First-principles data

HSE06 on r²SCAN geometries predicts that an O atom (bonded to 2 In and 2 Ga at 1.92 to 2.40 Å) in amorphous In-Ga oxide (In:Ga = 1:2) (defect-free, quenched sample 2) (remark: such values missed their lab check; a learned potential made the glass) has a ¹⁷O quadrupole coupling C_Q (eQV_zz/h) of 1.82 MHz.
RPBE//rev-vdW-DF2 predicts that the reaction cyclo[C(CHCH3)CHCHCHCH]* → cyclo[C(CH)CHCHCHCH]* + CH3* on Ni-terminated δ-Ni2Si(100) (axes b < a < c) has an intrinsic activation energy of the surface step, from the adsorbed reactant of 1.68 eV and a TS energy vs. gas-phase reactant of 0.55 eV.
dielectric-dependent range-separated hybrid r²SCAN predicts that Si on Ga's site in free-standing monolayer GaS (remark: such values missed their lab check) has a (+1/0) CTL above the VBM of 2.97 eV, a (+1/0) CTL below the CBM of 1.32 eV, an ε(+1/0) − E_vac of -4.36 eV, a (0/-1) CTL above the VBM of 3.14 eV, a (0/-1) CTL below the CBM of 1.15 eV and an ε(0/-1) − E_vac of -4.19 eV.
rev-vdW-DF2//r²SCAN+rVV10 gives a rearranged form of bare monoclinic HfO2(001), after replacing 5.7 O per nm² by 2 Cl each (1.05 nm² cell) (remark: a rebuilt layer, which a real surface needn't reach) a vacuum level shift relative to the unmodified surface, referenced to the electrostatic potential deep in the slab of 0.36 eV.
ωB97M(2)//PBE0-D3(BJ) gives the gas-phase reaction ZrCl4(NMe3) → ZrCl4 + NMe3 (remark: not checked against measurements) a bond dissociation enthalpy at 298 K of 104.0 kJ mol⁻¹.
r²SCAN gives a Zn atom (bonded to 4 O; 2.37 Å from the defect) at interstitial H (charge -1; as a hydroxyl; nearest metals Zn at 2.4 Å, Ga at 2.4 Å, Zn at 2.4 Å, Zn at 2.7 Å and Zn at 2.7 Å) in amorphous GaZnO_x (Ga/Zn = 1/2) (remark: such values missed their lab check; a learned potential made the glass; metals trap two of the electrons, and in HSE06 such forms are almost never as stable as charge +1) a ⁶⁷Zn NMR quadrupolar coupling parameter C_Q of 33.1 MHz and an electric-field-gradient (EFG) asymmetry η of 0.78.
r²SCAN+rVV10 gives polar Pca2₁ Hf0.5Zr0.5O2 with cation-site fractions of 3.12% Gd and 3.12% Ta (cell and ions relaxed to zero stress, single Hf15Zr15GdTaO64 SQS cell) (remark: not checked against measurements) a ⟨ε∞⟩ of 4.91.
r²SCAN predicts that a self-supporting film (orientation (111), thickness 1.83 nm) of W (Im-3m, No. 229) (number of atomic layers N = 20) has a N(EF) of 0.383 states/(eV atom).
rev-vdW-DF2 gives the Ru_Rh substitutional defect 0.5 Å beneath the Si-terminated MnP-type RhSi(011) surface (shortest axis b, longest axis c) (remark: this method missed its lab check on pure metals) an E_f(Ru_Rh) with respect to solid Ru and Rh of 0.88 eV and a segregation energy E_seg with respect to the same type of site at a depth of 3.3 Å (negative if this site is favoured) of 0.27 eV.
scalar-relativistic LDA predicts that the Xe + Hf system (two neutral atoms in free space) (spin-polarized (unrestricted), lowest state found) (remark: unlike r2SCAN's) has an excess of α over β electrons at an interatomic distance of 0.45 Å of 2, an excess of α over β electrons at an interatomic distance of 1.3 Å of 0.00, an excess of α over β electrons at an interatomic distance of 1.4 Å of 2, an excess of α over β electrons at an interatomic distance of 1.5 Å of 2 and an excess of α over β electrons at an interatomic distance of 1.6 Å of 2.
ωB97X-D3(BJ) gives gaseous AsH2I (name: iodoarsine) a harmonic normal-mode frequency no. 1 of 6 counted from the lowest of 266 cm^-1, a harmonic normal-mode frequency no. 2 of 6 counted from the lowest of 708 cm^-1, a harmonic normal-mode frequency no. 3 of 6 counted from the lowest of 716 cm^-1, a harmonic normal-mode frequency no. 4 of 6 counted from the lowest of 1019 cm^-1, a harmonic normal-mode frequency no. 5 of 6 counted from the lowest of 2258 cm^-1 and a harmonic normal-mode frequency no. 6 of 6 counted from the lowest of 2266 cm^-1.
r²SCAN + transition-state theory with a kT/h prefactor predicts that a Si dangling bond (backed by three Si, a model of the Pb1 centre) near the interface of interface between SiO2 and Si(001) in model 3 (1.0 Å into the Si from interface 1, total charge 0, reaction: Si-H → bare Si + H in a nearby bond) (remark: one path at one site in one model; the same calculation in HSE06 missed its lab check) has a log10 kf (kf in s⁻¹, ZPE-corrected) at 125 °C of -18.0, a log10 kf (kf in s⁻¹, ZPE-corrected) at 400 °C of -5.2, a log10 of the ZPE-corrected reverse rate constant in s⁻¹ at 125 °C of 6.7 and a log10 of the ZPE-corrected reverse rate constant in s⁻¹ at 400 °C of 9.5.
r²SCAN+rVV10//rev-vdW-DF2 gives Ir(acac)(CO)2 adsorbed on Ir(111) precovered with 5.0 O per nm² (1.61 nm² cell, acac: acetylacetonate) (remark: the same calculation in rev-vdW-DF2 missed its lab check on clean surfaces) an adsorption energy, with more negative values meaning stronger binding of -3.12 eV and a coverage-induced change in adsorption energy from the clean surface (positive if weaker) of 0.45 eV.
PBE0-D3(BJ)//ωB97X-D3(BJ) predicts that gaseous TeH(CF3) (name: hydrido(trifluoromethyl)tellurium) (remark: not checked against measurements) has a vertical ionization energy of 9.32 eV, a first adiabatic ionization energy of 9.13 eV, an adiabatic electron affinity EA_ad of 0.71 eV and a vertical detachment energy of the anion of 1.91 eV.
HISS + transition-state theory with a kT/h prefactor gives a vacant oxygen site near the boundary between amorphous Al2O3 and the (-201) face of β-phase Ga2O3 (1.1 Å into the amorphous Al2O3 from interface 1, total charge 0, reaction: the O vacancy + H2 → 2 H on its cations) (remark: one path at one site in one model; not checked against measurements) a log10 kf (kf in s⁻¹, ZPE-corrected) at 125 °C of 8.2, a log10 kf (kf in s⁻¹, ZPE-corrected) at 400 °C of 10.4, a log10 of the ZPE-corrected reverse rate constant in s⁻¹ at 125 °C of -22.2 and a log10 of the ZPE-corrected reverse rate constant in s⁻¹ at 400 °C of -7.6.
r²SCAN on r²SCAN+rVV10 geometries predicts that a C atom (in C2H8NOSi; bonded to 3 H and N; one of 2 alike) of the adsorbed product of the step O-SiH(NMe2)2* + H2O → O-SiH(NMe2)(OH)* + HNMe2 (earlier: SiH(NMe2)3 binds at O-H and loses NMe2 as HNMe2) on OH-terminated amorphous SiO2 (4.1 OH nm⁻²) (adsorbate coverage of 0.69 per nm²) (remark: one small patch, and a learned potential made the glass; the surface is metastable, as it has a lower form; the product may have lower forms) has a net Bader charge of the carbon atom in the ground state of 0.51 e, an atoms-in-molecules (AIM) charge on C with the core vacancy present and its charge counted of -0.73 e and a core-hole-induced increase in the adsorbate's Bader electron count (overestimates CT) of 0.05.
r²SCAN gives F_O in a-InGaZnO4 (cooling rate 270 K/ps) (EF = E_CBM, chemical potentials from ½F2 and ½O2, O site with bonds of 1.88 Å to Ga, 2.08 and 2.36 Å to In and 2.28 Å to Zn before substitution) (remark: a learned potential made the glass; not checked against measurements; one site in one model; in a larger cell the conduction band may take its electrons; includes a lasting rearrangement of the glass) a formation energy in charge state -1 of 0.23 eV.
r²SCAN gives the 180-degree domain wall lying in (100) in ferroelectric Pca21 ZrO2 (0% a-axis and +3% b-axis strain transverse to the polar axis, tetragonal pattern maintained, polar layers in registry) (remark: not checked against measurements) an EDW of 135.5 mJ/m², a barrier for the whole wall to move one step, with oxygen staying in its cation tetrahedron of 80.0 mJ/m² and a difference in polarization between the two sides of the wall, O staying in its cation tetrahedron of 92.8 μC/cm2.
r²SCAN+rVV10 gives the reaction MoO2Cl2 → MoO2Cl* + Cl* at a full inhibitor layer of (dimethylamino)trimethylsilane (bound by SiMe3(NMe2) → SiC5H14N* + ½ H2; 2.0 per nm²) on clean Co(0001) (1.47 nm² of surface per supercell) (remark: not checked against measurements; from a constrained structure, not a true saddle) a ΔETS (vs. separated reactants) of -2.77 eV and an activation barrier relative to the adsorbed state of 0.01 eV.
harmonic transition-state theory on r²SCAN+rVV10//rev-vdW-DF2 predicts that the reaction CH3C(C)CHCCH3* + O* → CH3C(C)CHCCH2* + OH* on Ru(0001) (remark: the same calculation in rev-vdW-DF2 missed its lab check on barriers) has a log10 k_fwd (s⁻¹ per site, unit coverages) at 200 °C of -2.1, a log10 k_fwd (s⁻¹ per site, unit coverages) at 300 °C of 0.6, a log10 k_fwd (s⁻¹ per site, unit coverages) at 400 °C of 2.5 and a log10 of the reverse rate constant in s⁻¹ at 300 °C, per site at unit coverages of 4.5.
optB88-vdW//rev-vdW-DF2 predicts that the reaction MoH2(Cp)* → MoH2* + (Cp)* on Mo(110) (remark: this method puts whole depositions too far uphill) has an energy of reaction with all species adsorbed separately of 0.09 eV.
CCSD(T)//ωB97X-D3(BJ) predicts that Cl atom elimination from GeCl(OH)2 upon gas-phase electron capture to leave the Ge(OH)2⁻ anion (remark: not checked against measurements) has a thermochemical threshold Eth(0 K) of 1.73 eV.
RPBE on r²SCAN geometries gives a vacancy of W in amorphous WSi2 (mean over sites) (remark: not checked against measurements; a learned potential made the glass; sites were chosen for an easy hop of the host's atom) a vacancy migration energy by exchange with an adjacent W atom of 2.23 eV.
optB88-vdW//rev-vdW-DF2 predicts that the reaction Ta(N(CH3)2)3(NH2)* → Ta(HN(CH3)2)(N(CH3)2)2(NH)* on N-terminated ε-TaN(10-11) (remark: the same calculation in rev-vdW-DF2 missed its lab check) has an intrinsic activation energy of the surface step, from the adsorbed reactant of 1.88 eV.
PBE0-D3(BJ)//ωB97X-D3(BJ) gives the AlCl2(NH3) + Cl⁻ channel of DEA to gaseous AlCl3(NH3) (remark: not checked against measurements) a thermochemical threshold Eth(0 K) of 1.69 eV.
r²SCAN+rVV10 gives the reaction HBr(g) → Br(surface) + 1/2 H2(g) on TiN(100) slab, initially bare, with Br surface coverage of 2.8 atoms per square nanometre (periodic surface cell, 0.71 nm² in area) (remark: not checked against measurements) an integral reaction energy at this coverage, averaged from zero coverage of -1.88 eV.
PBE0-D3(BJ)//ωB97X-D3(BJ) predicts that dissociative electron ionisation of an isolated NiHCl molecule giving neutral NiCl, H⁺ and 2 outgoing electrons (remark: not checked against measurements) has a thermochemical threshold Eth(0 K) of 16.04 eV.
r²SCAN+rVV10 predicts that Si(110) bearing one H per top Si atom, following adsorption of 3.2 HCl per nm² (periodic surface cell, 1.25 nm² in area) (remark: a rebuilt layer, which a real surface needn't reach; this method missed its lab check on level shifts) has a vacuum level shift relative to the unmodified surface, referenced to the electrostatic potential deep in the slab of 0.46 eV.
HSE06 ΔSCF on r²SCAN geometries gives S on Ge's site next to a vacancy of Ge in diamond-cubic Ge (Fd-3m) (at the measured lattice, charge -2, atom: S with 3 Ge at 2.41 to 2.42 Å, part of the defect) (remark: such values missed their lab check, which had only other elements; one k-point can split like atoms by about 0.3 eV) a S 2p binding energy minus that of sulfur substituting for germanium in charge state 0 of 0.03 eV.
LC-ωPBE-D3(BJ)/SMD//B3LYP-D4 gives the aqueous cleavage of the Si-N bond of Si(NH2)3-N(SiH3)2 (a cluster model of silicon nitride) by HO2⁻ (keeping its O-O bond) (with 3 extra explicit water molecules and 1 M etchant, via an associative route) (remark: this method missed its lab check) a ΔG of the reactant complex vs. separated reactants (25 °C) of 19.5 kJ mol⁻¹, a G_rel of the 1st TS (forming Si–O bond, 25 °C, zero at separated reactants) of 42.7 kJ mol⁻¹, a Gibbs free energy of the intermediate (adduct) relative to the separated reactants at 25 °C of 37.1 kJ mol⁻¹, a Gibbs free energy of TS2 (Si–N bond cleavage with H transfer) relative to the separated reactants at 25 °C of 78.2 kJ mol⁻¹ and a product-complex free energy at 25 °C, referenced to the free reactants of -14.3 kJ mol⁻¹.
LAK on r²SCAN geometries predicts that an O atom (bonded to 1 In and 3 Ga; 2.97 Å from the defect) at an O vacancy holding one H (charge +1; as H on metal; the missing O was bonded to 1 In and 2 Ga; nearest metals Ga at 1.9 Å, In at 2.5 Å, Ga at 2.9 Å, Ga at 2.9 Å and Ga at 3.3 Å) in a-InGaZnO (In:Ga:Zn = 1:4:1) (remark: such values missed their lab check; a learned potential made the glass; the sign means little, as η is near 1) has a ¹⁷O quadrupole coupling C_Q (eQV_zz/h) of 2.04 MHz.
PBE0-D3(BJ)/SMD//B3LYP-D4 predicts that the aqueous cleavage of the Si-O bond of Si(OSiH3)(OH)F-OSiH3 (a cluster model of SiO2) by HF2⁻ (3 further explicit waters, etchant at 1 mol/L, associative path) (remark: this method missed its lab check) has a ΔG of the reactant complex vs. separated reactants (25 °C) of 16.2 kJ mol⁻¹, a Gibbs free energy of the first transition state (Si-F bond formation and 2 H transfers) relative to the separated reactants at 25 °C of 39.2 kJ mol⁻¹, a Gibbs free energy of the intermediate (adduct) relative to the separated reactants at 25 °C of 16.2 kJ mol⁻¹, a Gibbs free energy of TS2 (Si–O bond cleavage with H transfer) relative to the separated reactants at 25 °C of 50.1 kJ mol⁻¹ and a product-complex free energy at 25 °C, referenced to the free reactants of 7.5 kJ mol⁻¹.